Simulation summary

MnFeNi2 (space group Pmmm), biaxially strained by -2% in the (100) plane / GGA-PBE / DOS near EF (about ±0.2 eV) 0.936 states/eV per atom / spin polarization near the Fermi level -43.19 % / largest local spin magnetic moment μ_spin 3.255 μ_B / E(ε) − E(0) 8.866 meV atom⁻¹ / average in-plane stress (σxx + σyy)/2 (tensile > 0) -5.804 GPa
ZrNbSiGe (space group Pmm2), pressurized to 3 GPa / LDA / DOS near EF (about ±0.2 eV) 0.477 states/eV per atom
CrPtS4 (space group P2/m) / r²SCAN / DOS near EF (about ±0.2 eV) 0.383 states/eV per atom / spin polarization near the Fermi level 21.74 % / largest local spin magnetic moment μ_spin 2.826 μ_B
MnPtTe2 (space group Imm2), (001) biaxial strain, ε∥ = +3.6%, ε⊥ = 0 / GGA-PBEsol / DOS near EF (about ±0.2 eV) 0.646 states/eV per atom / spin polarization near the Fermi level -15.73 % / largest local spin magnetic moment μ_spin 3.713 μ_B / average in-plane stress (σxx + σyy)/2 (tensile > 0) 5.465 GPa
rock-salt VC (space group Fm-3m), at 10 GPa / LDA / DOS near EF (about ±0.2 eV) 0.511 states/eV per atom / ⟨vF⟩ 5.021 10⁵ m/s
Ga2NAs (space group R3m), +2.25% shear strain between [11-20] and [0001] / GGA-PBEsol / DOS near EF (about ±0.2 eV) 0.141 states/eV per atom / E(ε) − E(0) 1.064 meV atom⁻¹ / tangential stress 0.888 GPa
WMoN (space group R3m), pressurized to 4.5 GPa / AM05 / DOS near EF (about ±0.2 eV) 0.534 states/eV per atom / ⟨vF⟩ 4.157 10⁵ m/s
In2BP2Sb (space group I4mm) / SCAN / DOS near EF (about ±0.2 eV) 0.554 states/eV per atom
AgAlO2 (space group I4mm), at 8 GPa / r²SCAN+rVV10 / DOS near EF (about ±0.2 eV) 0.188 states/eV per atom / ⟨vF⟩ 3.278 10⁵ m/s
RuCo3GeSi3 (space group R3) / r²SCAN / DOS near EF (about ±0.2 eV) 0.407 states/eV per atom / spin polarization near the Fermi level -56.57 % / largest local spin magnetic moment μ_spin 0.455 μ_B
Hf2ZrSe3Te3 (space group Cm), -2% uniaxial strain parallel to [010] / vdW-DF2 / DOS near EF (about ±0.2 eV) 0.196 states/eV per atom
NbRu2 (space group P6422), pressurized to 4.5 GPa / GGA-PBEsol / DOS near EF (about ±0.2 eV) 1.221 states/eV per atom
WCu (space group Cmmm), in the unit cell of WAg / LDA / DOS near EF (about ±0.2 eV) 0.713 states/eV per atom / ⟨vF⟩ 5.213 10⁵ m/s
IrCo2 (space group P-3m1), -2.4% uniaxial strain parallel to [0001] / r²SCAN (remark: not the ground state) / DOS near EF (about ±0.2 eV) 1.013 states/eV per atom / ⟨vF⟩ 3.774 10⁵ m/s / spin polarization near the Fermi level -55.95 % / largest local spin magnetic moment μ_spin 2.012 μ_B
WC-type WN, (0001) biaxial strain, ε∥ = +2.4%, ε⊥ = 0 / optB88-vdW / DOS near EF (about ±0.2 eV) 0.548 states/eV per atom / ⟨vF⟩ 6.607 10⁵ m/s / E(ε) − E(0) 28.21 meV atom⁻¹ / average in-plane stress (σxx + σyy)/2 (tensile > 0) 17.33 GPa
NbTe2, nanosheet / GGA-PBE / DOS near EF (about ±0.2 eV) 0.764 states/eV per atom
ReSSe (space group P-6m2) / r²SCAN / DOS near EF (about ±0.2 eV) 0.824 states/eV per atom
CoFe (space group Pm-3m), -2% uniaxial strain parallel to [111] / GGA-PBEsol / DOS near EF (about ±0.2 eV) 0.760 states/eV per atom / spin polarization near the Fermi level -65.74 % / largest local spin magnetic moment μ_spin 2.664 μ_B / E(ε) − E(0) 5.341 meV atom⁻¹ / tension-positive uniaxial stress -7.808 GPa; vs measured: unstrained Fe0.5Co0.5 (B2, Pm-3m): ordered moment = 3 μB (for Fe, ordered alloy, approximate value, polarised neutron diffraction)
Sr2CoMnO5 (space group P4/mmm), +2.4% uniaxial strain parallel to [001] / BLYP / DOS near EF (about ±0.2 eV) 0.664 states/eV per atom / spin polarization near the Fermi level -72.87 % / largest local spin magnetic moment μ_spin 2.919 μ_B
NbRu2Al (space group P4/mmm), +6.75% shear strain between [110] and [001] / LDA / DOS near EF (about ±0.2 eV) 0.332 states/eV per atom / ⟨vF⟩ 4.260 10⁵ m/s / E(ε) − E(0) 22.12 meV atom⁻¹ / tangential stress 7.436 GPa
LiTl (space group Fd-3m) / rVV10 / DOS near EF (about ±0.2 eV) 0.413 states/eV per atom / ⟨vF⟩ 5.942 10⁵ m/s / C11 19.66 GPa / C12 29.25 GPa / C44 5.50 GPa
Hf5C2N3 (space group C2/m), -4.5% biaxial strain in the (001) plane / LDA (VWN) / DOS near EF (about ±0.2 eV) 0.228 states/eV per atom
Co2NiAl (space group Pmmm), in the unit cell of Co2PtAl / GGA-PBE / DOS near EF (about ±0.2 eV) 1.422 states/eV per atom / ⟨vF⟩ 1.875 10⁵ m/s / spin polarization near the Fermi level -73.07 % / largest local spin magnetic moment μ_spin 1.292 μ_B
Mn3Sn (space group P63/mmc), spins ferromagnetic / revTPSS (remark: doubtful) / DOS near EF (about ±0.2 eV) 0.728 states/eV per atom / spin polarization near the Fermi level -7.44 %
MoN (space group P63mc) / r²SCAN / DOS near EF (about ±0.2 eV) 0.684 states/eV per atom / ⟨vF⟩ 3.886 10⁵ m/s
Li2AuSb (space group F-43m) / GGA-PBEsol / DOS near EF (about ±0.2 eV) 0.080 states/eV per atom
ZrTa3Si4 (space group Pm) / LDA / DOS near EF (about ±0.2 eV) 0.542 states/eV per atom
NbO2 (space group I41/amd), pressurized to 9 GPa / GGA-PBE / DOS near EF (about ±0.2 eV) 0.234 states/eV per atom
alpha-Rh2As / optB86b-vdW / DOS near EF (about ±0.2 eV) 0.363 states/eV per atom / ⟨vF⟩ 7.737 10⁵ m/s / Hill-averaged shear modulus GH 73.99 GPa / Hill-averaged Young's modulus 198.1 GPa / C11 363.8 GPa / C12 124.7 GPa
WTiSSe3 (space group P3m1), (0001) biaxial strain, ε∥ = -4.5%, ε⊥ = 0 / LDA / DOS near EF (about ±0.2 eV) 0.321 states/eV per atom
NiCoB2 (space group P21/m) / SCAN / DOS near EF (about ±0.2 eV) 0.463 states/eV per atom
TaVMoC3 (space group P3m1) / r²SCAN / DOS near EF (about ±0.2 eV) 0.536 states/eV per atom